Q: What does EAM (force field) give for Fe5PtPd4 (P4/mmm) (remark: without LO-TO splitting)?
A: The top optical phonon is 242 cm-1.

Q: What does r2SCAN-L give for the (001) surface of V3CrMn (Cmcm) (8.1 Å film)?
A: The density of states within about 0.2 eV of the Fermi level is 0.912 states/eV per atom.

Task: estimate the rev-vdW-DF2 result for SSb3Se2 (No. 1).
Answer: energy of formation -0.2 eV/atom

Q: What does DFT-PBEsol give for the (001) face of GeMnSc (No. 129) (6.7 Å film)?
A: The calculated band gap is 0.0 eV.

Q: What does DFT (LDA) give for a neutral N vacancy defect (v_N) in N2Zr3 (No. 167) (30-atom cell, Zr-rich) (remark: doubtful: it includes the strain energy of another functional's geometry)?
A: The defect formation energy is 0.0 eV.

Task: estimate the PET-OMat-S (machine-learned potential) result for AlCdPTi6 (No. 190).
Answer: volume 17 Å³/atom

Task: estimate the DFT-r2SCAN result for a neutral K vacancy (next to 4 K and 6 Tl) in KTl (Cmce) (24-atom cell).
Answer: mean outward shift of the defect site's first shell of neighbours -0.128 Å and largest shift of a host atom 0.562 Å

Task: estimate the DFT (LDA) result for the (100) face of HgLi2Se4Si (No. 121) (14.3 Å film) (remark: doubtful: it includes the strain energy of another functional's geometry).
Answer: surface energy 0.6 J/m2

Task: estimate the DFT-r2SCAN result for Se on the N site (Se_N) (site 2 of 5) in Hf3N5TiZr (No. 160) (1 in 20).
Answer: lattice constant a 3.212 Å, lattice constant c 39.28 Å, mean distance from the doped site to its 6 nearest neighbours 2.522 Å and change in volume per atom 3.479 %

Task: estimate the DFT-r2SCAN result for AsCdGeP (No. 24).
Answer: onset of strong absorption (10 per μm) 1.788 eV, reflectance at 589 nm 42.72 %, refractive index at 589 nm 4.172, extinction coefficient at 589 nm 1.544, refractive index at 193 nm 1.455 and extinction coefficient at 193 nm 2.390

Task: estimate the DFT-HSE06 result for CoRhW (No. 44).
Answer: density of states within about 0.4 eV of the Fermi level 0.481 states/eV per atom, spin polarisation near the Fermi level -24.05 % and largest spin moment on one atom 1.956 μB

Task: estimate the r2SCAN+D3(BJ) result for BeCd2SeTe2 (No. 44).
Answer: calculated smallest direct gap 1.336 eV

Task: estimate the vdW-DF result for a neutral Rh-on-Si antisite defect (Rh_Si) (5-fold site) in La2MgRh4Si3 (No. 115) (30-atom cell, from the pure elements) (remark: doubtful: it includes the strain energy of another functional's geometry).
Answer: defect formation energy 1.7 eV

Task: estimate the SevenNet-l3i5+D3(BJ) (machine-learned potential) result for a neutral Na vacancy defect (v_Na) in H4Na2Pd (No. 139) (28-atom cell, from the pure elements).
Answer: defect formation energy 2.2 eV

Task: estimate the MS0 result for the (110) face of B3W4 (No. 12) (11.8 Å film).
Answer: work function 3.9 eV

Task: estimate the DFT-HSE06 result for Sn on the Co site (Sn_Co) in double perovskite CoNbO6Sr2 (No. 225) (1 in 4) (remark: doubtful: the run may have ended in a false, metastable or unconverged electronic or spin state).
Answer: calculated widest gap near the Fermi level 2.319 eV, calculated gap between filled and empty levels 0.000 eV, net spin moment of the cell 7 μB and largest spin moment on one atom 2.401 μB

Task: estimate the HISS result for the (010) face of Au2Ca3Sr4 (No. 12) (6.2 Å film) (remark: doubtful: it includes the strain energy of another functional's geometry).
Answer: surface energy 0.5 J/m2

Task: estimate the r2SCAN+SOC result for In on the Zn site (In_Zn) (8-fold site) in Ca2Ga4SnZn3 (No. 21) (1 in 9).
Answer: density of states within about 0.4 eV of the Fermi level 0.234 states/eV per atom

Task: estimate the DFT-r2SCAN result for the (0001) face of Ga8Pt6Si (No. 148) (10.5 Å film).
Answer: surface energy 1.2 J/m2

Q: What does SevenNet-0 (machine-learned potential) give for AlAu2Sr2 (No. 43)?
A: The shear modulus (Hill average) is 13.99 GPa, the Young's modulus (Hill average) is 37.45 GPa, the Poisson's ratio (Hill average) is 0.339, the longitudinal speed of sound in a polycrystal is 2.799 km/s, the transverse speed of sound in a polycrystal is 1.382 km/s and the elastic Debye temperature is 153.9 K.

Q: What does r2SCAN+rVV10 give for a neutral Cu-on-Rh antisite defect (Cu_Rh) in CuRhScSi2 (No. 119) (25-atom cell)?
A: The density of states within about 0.4 eV of the Fermi level is 0.473 states/eV per atom.

Task: estimate the SevenNet-0 (machine-learned potential) result for Ni on the Cu site (Ni_Cu) in Heusler AlCu2Ti (1 in 16).
Answer: substitution energy -0.8 eV

Task: estimate the rVV10 result for an isolated sheet of SSeZr (No. 31) (3 layers).
Answer: hole mass (harmonic mean over directions) 0.226 m_e

Q: What does DFT-r2SCAN give for Ca2NNaSe (No. 123)?
A: The volume is 21 Å³/atom.